formula, space group, case, method, remark, result
tetragonal CeGa6Pd, "P4/mmm, #123", "neutral cerium on the gallium site (next to 5 Ga), vs. pure elements, 32 atoms/cell", PBEsol, -, ΔEf 1.73 eV
fcc Fe, -, "platinum substitutional, 1/27 substitution", rMGGAC, -, density of states within about 0.4 eV of the Fermi energy 0.798 states/eV per atom; spin polarization ratio near the Fermi energy -72.80 %; net spin magnetic moment per cell 76.46 μB; maximum spin magnetic moment on a single atom 3.004 μB
monoclinic Ga4MgO7, "C2/c, #15", "sodium substitutional on magnesium, 1/4 substitution", PBEsol0, -, calculated width of the largest electronic gap close to EF 3.511 eV; calculated ε(lowest unoccupied) − ε(highest occupied) 0.913 eV; net spin magnetic moment per cell 1 μB; maximum spin magnetic moment on a single atom 0.336 μB
baddeleyite-type NOTa, -, "(100) slab, d_slab = 9.8 Å", HSE06, -, average nearest-neighbour interatomic distance 1.976 angstrom; separation of the film's two opposite outermost atomic planes 9.076 angstrom; shortest interatomic distance 1.897 angstrom
hexagonal AuCu6Ga, "P-6m2, #187", -, r2SCAN-L, -, density of states within about 0.4 eV of the Fermi energy 0.272 states/eV per atom
Li2SOH2, Pmn21, -, SevenNet-l3i5 (machine-learned potential), doubtful: it relaxed to a cell whose proportions differ from the given one's by over 8%, volume 11.6 Å3/atom
CaCo2P2, -, "film with its surfaces parallel to the (100) planes, about 8 Å thick, orientation given in the ordered crystal's axes, with barium in place of the outermost calcium", LDA, -, density of states within about 0.2 eV of the Fermi energy 0.762 states/eV per atom
monoclinic BaCuSe3Sn, "P2_1/m, #11", -, PBEsol, -, volume 26.2 Å3/atom